r2SCAN gives Li1 O1 Zn1 in R-3m a calculated E_P at the smallest direct gap of 1.87 eV.